Computed values

r2SCAN+U run on MnTiO3 (P-1) finished: electron density-of-states effective mass = 7.8 m_0, effective density of states at the conduction band edge at 300 K = 5.4e+20 cm⁻³, energy offset of the next same-spin conduction band = 0.00 eV, hole mass = 4.4 m_0, valence-band density-of-states effective mass = 7.9 m_0, 300 K effective density of valence-band states NV = 5.5e+20 cm⁻³
r2SCAN+rVV10 run on C32H30N4O10 (P-1, triclinic) finished: electron density-of-states effective mass = 6.1 m_0, effective density of states at the conduction band edge at 300 K = 3.8e+20 cm⁻³, spacing of the two lowest CBs = 0.20 eV, hole mass = 15 m_0, valence-band density-of-states effective mass = 8.4 m_0, 300 K effective density of valence-band states NV = 6.1e+20 cm⁻³
r2SCAN+U run on MnBeSi2O6 (C2/c, monoclinic) finished: electron density-of-states effective mass = 0.52 m_0, effective density of states at the conduction band edge at 300 K = 9.4e+18 cm⁻³, energy offset of the next same-spin conduction band = 0.79 eV, hole mass = 26 m_0, valence-band density-of-states effective mass = 14 m_0, 300 K effective density of valence-band states NV = 1.4e+21 cm⁻³
r2SCAN+rVV10 run on C16H17N3O3 (P-1, triclinic) finished: electron density-of-states effective mass = 8.5 m_0, effective density of states at the conduction band edge at 300 K = 6.2e+20 cm⁻³, spacing of the two lowest CBs = 0.00 eV, hole mass = 15 m_0, valence-band density-of-states effective mass = 6.9 m_0, 300 K effective density of valence-band states NV = 4.6e+20 cm⁻³
r2SCAN run on CuBaP (I4_1md, tetragonal) finished: electron density-of-states effective mass = 0.18 m_0, effective density of states at the conduction band edge at 300 K = 1.9e+18 cm⁻³, spacing of the two lowest CBs = 1.10 eV, hole mass = 0.49 m_0, valence-band density-of-states effective mass = 2.3 m_0, 300 K effective density of valence-band states NV = 8.5e+19 cm⁻³
r2SCAN+U run on NbWO4 (Cmmm) finished: electron density-of-states effective mass = 2.0 m_0, effective density of states at the conduction band edge at 300 K = 6.9e+19 cm⁻³, energy offset of the next same-spin conduction band = 0.73 eV, hole mass = 1.5 m_0, valence-band density-of-states effective mass = 2.6 m_0, 300 K effective density of valence-band states NV = 1.1e+20 cm⁻³
r2SCAN+rVV10 run on VCuRbTe3 (P2_1/m, monoclinic) finished: electron density-of-states effective mass = 2.1 m_0, effective density of states at the conduction band edge at 300 K = 7.7e+19 cm⁻³, energy offset of the next same-spin conduction band = 0.04 eV, hole mass = 3.8 m_0, valence-band density-of-states effective mass = 5.5 m_0, 300 K effective density of valence-band states NV = 3.2e+20 cm⁻³
r2SCAN+rVV10 run on C12H14N4NiO6 (P-1) finished: electron density-of-states effective mass = 1.5 m_0, effective density of states at the conduction band edge at 300 K = 4.8e+19 cm⁻³, energy offset of the next same-spin conduction band = 0.12 eV, energy of the opposite-spin conduction band minimum above the CBM = 0.02 eV, hole mass = 16 m_0, valence-band density-of-states effective mass = 8.7 m_0
r2SCAN+rVV10 run on PtC10N2H10Cl2 (P-1, triclinic) finished: electron density-of-states effective mass = 1.5 m_0, effective density of states at the conduction band edge at 300 K = 4.5e+19 cm⁻³, spacing of the two lowest CBs = 0.50 eV, valence-band density-of-states effective mass = 27 m_0, 300 K effective density of valence-band states NV = 3.6e+21 cm⁻³, E(VB) − E(VB−1) = 0.29 eV
r2SCAN run on MgAl2S4 (Fd-3m) finished: electron density-of-states effective mass = 0.84 m_0, effective density of states at the conduction band edge at 300 K = 1.9e+19 cm⁻³, spacing of the two lowest CBs = 0.00 eV, hole mass = 1.0 m_0, valence-band density-of-states effective mass = 7.5 m_0, 300 K effective density of valence-band states NV = 5.2e+20 cm⁻³
r2SCAN+rVV10 run on Ac2TbTl3Te6 (C2/m, monoclinic) finished: electron density-of-states effective mass = 1.8 m_0, effective density of states at the conduction band edge at 300 K = 5.9e+19 cm⁻³, spacing of the two lowest CBs = 0.17 eV, hole mass = 0.28 m_0, valence-band density-of-states effective mass = 0.26 m_0, 300 K effective density of valence-band states NV = 3.4e+18 cm⁻³
r2SCAN+rVV10 run on KZnGaCl4 (P21/m) finished: electron density-of-states effective mass = 0.80 m_0, effective density of states at the conduction band edge at 300 K = 1.8e+19 cm⁻³, spacing of the two lowest CBs = 0.61 eV, hole mass = 1.9 m_0, valence-band density-of-states effective mass = 3.0 m_0, 300 K effective density of valence-band states NV = 1.3e+20 cm⁻³
r2SCAN run on MoAlSbO6 (P-31c, trigonal) finished: electron density-of-states effective mass = 14 m_0, effective density of states at the conduction band edge at 300 K = 1.3e+21 cm⁻³, energy offset of the next same-spin conduction band = 0.00 eV, hole mass = 10 m_0, valence-band density-of-states effective mass = 10 m_0, 300 K effective density of valence-band states NV = 8.1e+20 cm⁻³
r2SCAN+rVV10 run on K3VTe4 (I-43m) finished: electron density-of-states effective mass = 1.7 m_0, effective density of states at the conduction band edge at 300 K = 5.5e+19 cm⁻³, spacing of the two lowest CBs = 0.00 eV, hole mass = 0.75 m_0, valence-band density-of-states effective mass = 1.6 m_0, 300 K effective density of valence-band states NV = 4.9e+19 cm⁻³
r2SCAN+rVV10 run on GaCs2BSe4 (C2, monoclinic) finished: electron density-of-states effective mass = 1.7 m_0, effective density of states at the conduction band edge at 300 K = 5.6e+19 cm⁻³, spacing of the two lowest CBs = 0.67 eV, hole mass = 1.9 m_0, valence-band density-of-states effective mass = 3.4 m_0, 300 K effective density of valence-band states NV = 1.6e+20 cm⁻³
r2SCAN+rVV10 run on RbCrP2Se5S2 (C2) finished: electron density-of-states effective mass = 8.8 m_0, effective density of states at the conduction band edge at 300 K = 6.6e+20 cm⁻³, energy offset of the next same-spin conduction band = 0.01 eV, hole mass = 1.7 m_0, valence-band density-of-states effective mass = 4.3 m_0, 300 K effective density of valence-band states NV = 2.2e+20 cm⁻³
r2SCAN run on L21 AlNbFe2 finished: electron density-of-states effective mass = 0.80 m_0, effective density of states at the conduction band edge at 300 K = 1.8e+19 cm⁻³, spacing of the two lowest CBs = 0.03 eV, hole mass = 0.52 m_0, valence-band density-of-states effective mass = 1.7 m_0, 300 K effective density of valence-band states NV = 5.6e+19 cm⁻³
r2SCAN run on PuIn2Ba3O9 (P-3m1, trigonal) finished: electron density-of-states effective mass = 13 m_0, effective density of states at the conduction band edge at 300 K = 1.2e+21 cm⁻³, energy offset of the next same-spin conduction band = 0.00 eV, hole mass = 17 m_0, valence-band density-of-states effective mass = 11 m_0, 300 K effective density of valence-band states NV = 8.7e+20 cm⁻³
r2SCAN run on KO8 (P1, triclinic) finished: electron density-of-states effective mass = 5.3 m_0, effective density of states at the conduction band edge at 300 K = 3e+20 cm⁻³, energy offset of the next same-spin conduction band = 0.24 eV, energy of the opposite-spin conduction band minimum above the CBM = 0.17 eV, hole mass = 13 m_0, valence-band density-of-states effective mass = 9.5 m_0
r2SCAN+U run on Na2CePuBr8 (P2/m) finished: electron density-of-states effective mass = 17 m_0, effective density of states at the conduction band edge at 300 K = 1.7e+21 cm⁻³, energy offset of the next same-spin conduction band = 0.20 eV, valence-band density-of-states effective mass = 20 m_0, 300 K effective density of valence-band states NV = 2.2e+21 cm⁻³, splitting between the top valence band and the next same-spin band = 0.11 eV
r2SCAN+U+rVV10 run on Rb2AgFeCl6 (Fm-3m) finished: electron density-of-states effective mass = 2.1 m_0, effective density of states at the conduction band edge at 300 K = 7.8e+19 cm⁻³, energy offset of the next same-spin conduction band = 0.16 eV, hole mass = 0.68 m_0, valence-band density-of-states effective mass = 1.5 m_0, 300 K effective density of valence-band states NV = 4.8e+19 cm⁻³
r2SCAN run on Al2BaTeO6 (C2/c, monoclinic) finished: electron density-of-states effective mass = 6.9 m_0, effective density of states at the conduction band edge at 300 K = 4.5e+20 cm⁻³, spacing of the two lowest CBs = 0.06 eV, hole mass = 6.5 m_0, valence-band density-of-states effective mass = 10 m_0, 300 K effective density of valence-band states NV = 8.5e+20 cm⁻³
r2SCAN run on SrMg2As2O8 (P-1, triclinic) finished: electron density-of-states effective mass = 0.45 m_0, effective density of states at the conduction band edge at 300 K = 7.5e+18 cm⁻³, spacing of the two lowest CBs = 1.70 eV, hole mass = 18 m_0, valence-band density-of-states effective mass = 15 m_0, 300 K effective density of valence-band states NV = 1.4e+21 cm⁻³
r2SCAN+U run on VYO3 (Imma, orthorhombic) finished: electron density-of-states effective mass = 4.0 m_0, effective density of states at the conduction band edge at 300 K = 2e+20 cm⁻³, energy offset of the next same-spin conduction band = 0.30 eV, hole mass = 7.0 m_0, valence-band density-of-states effective mass = 11 m_0, 300 K effective density of valence-band states NV = 8.6e+20 cm⁻³